First-principles data

TiVW$_2$ (1 1 0) in Fm-3m / r2SCAN / surface formation energy: 2.74 J m⁻²
TbPtGa in Pnma / r2SCAN / crystallographic density D$_x$: 12.05 g cm⁻³ / energy relative to competing phases: -65 meV atom⁻¹ / electronic density of states at the Fermi level N(E$_F$): 0.50 per eV per atom
Na2CuAs in Cmcm / r2SCAN / r2SCAN-calculated ε$_{inf}$: 9.29
Li2Cu2SiTe3Se in Pmn21 / r2SCAN / B$_0$: 44 GPa
CeCoGe2 in Cmcm / r2SCAN / atomic volume: 18.5 Å3/atom
CdBeO$_2$ in I-42d / G0W0 with spin-orbit coupling / calculated bandgap energy: 3.38 eV
TaNb$_{38}$O$_{40}$ (0 0 1) in P1 / r2SCAN / surface formation energy: 1.97 J m⁻²
ZrRuB (3 1 1) in Pmma / r2SCAN / workfunction: 4.02 eV
Ba$_2$ScMoO$_6$ in I4/mmm, ion: H, by: interstitial, directions: 3 / a learned potential (on structures that it relaxed and DFT didn't) / energy barrier for interstitial hydrogen migration in three dimensions from a machine-learned interatomic potential: 0.61 eV
Sr$_3$Ru$_2$O$_9$ in R-3m / r2SCAN / E$_{form}$: -2.02 eV/atom
Ba2BiTaO6 in R-3 / HSE06 / E$_{form}$: -2.57 eV/atom
ScAl3O6 in Pna21, (102) surface / r2SCAN / surface formation energy: 1.75 J m⁻²
LaBiSc2O6 in #26 / HSE06 / E$_{form}$: -3.02 eV/atom
ThSi in Pnma / r2SCAN / mean E$_{vac}$ for a set of vacancies: 2.05 eV
Ti$_3$Fe$_3$AlSb$_3$ in Imm2 / HSE06 / calculated smallest direct gap: 1.38 eV / calculated band gap in the presence of spin-orbit coupling: 1.28 eV
Ca$_3$Sc$_2$Si$_3$O$_{12}$ (calcium scandium silicate) in Ia-3d, (1 1 0) surface plane / r2SCAN / surface formation energy: 1.73 J m⁻²
Fe5Al4Si in P4/mmm / r2SCAN / E$_{form}$: -0.23 eV/atom
Sr$_3$CuO$_2$(O$_2$)$_2$ in P2$_1$/c / r2SCAN+U / largest local moment: 0.57 Bohr magnetons / saturation magnetization: 0.00 T / FM stabilisation energy against the most favourable competing order: -155 meV per magnetic atom
Ca15Tc(O2)16 in I4/mmm / r2SCAN / E$_{form}$: -1.92 eV/atom
Cd(OH)F (cadmium hydroxyfluoride) in R3m, (11-20) surface plane / r2SCAN+rVV10 / surface formation energy: 0.77 J m⁻²
GdAl$_{23}$ZrSi$_5$O$_{48}$ in Pm / r2SCAN (remark: the magnetic order is undecided) / net magnetization: 0.09 μB/atom
ordered In$_{0.9375}$Al$_{0.0625}$N in I-43m / HSE06 / calculated band gap in the presence of spin-orbit coupling: 0.72 eV
Mn$_2$Fe$_3$Si$_5$ in P4/mnc / r2SCAN (remark: the magnetic order is undecided) / largest local moment: 3.26 Bohr magnetons / saturation magnetization: 0.09 T / abs(P(E$_F$)): 7 % / FM stabilisation energy against the most favourable competing order: -25 meV per magnetic atom
Co$_7$AsP$_3$ in I4/mmm / r2SCAN / crystallographic density D$_x$: 7.17 g cm⁻³ / energy relative to competing phases: 41 meV atom⁻¹ / atomisation energy per atom: 4.56 eV/atom / electronic density of states at the Fermi level N(E$_F$): 0.49 per eV per atom
Mg12Sb3AsN4 in P4/mmm / r2SCAN+rVV10 / net magnetization: 0.00 μB/atom
V$_{12}$Al$_3$C$_8$ in P6$_3$/mcm / r2SCAN / shear modulus G: 160 GPa / modulus of elasticity in tension: 383 GPa
NdPdGa in Pnma / r2SCAN / atomic volume: 20.9 Å3/atom
orthorhombic silver chromate (0 0 1), without spin polarization / r2SCAN / surface formation energy: 0.38 J m⁻²
La2WO6 in I41/acd / r2SCAN / net magnetization: 0.00 μB/atom
RbGa$_2$TiSbO$_8$ in P4$_2$/m, face: (1 2 2) / r2SCAN / proportion of the equilibrium crystal habit covered by {122} faces: 28 %
AlTiO3 in #155, (01-12) face / r2SCAN / surface formation energy: 1.52 J m⁻²
CaCu$_2$(BO$_3$)$_2$ in I-42m / r2SCAN / E$_{form}$: -2.09 eV/atom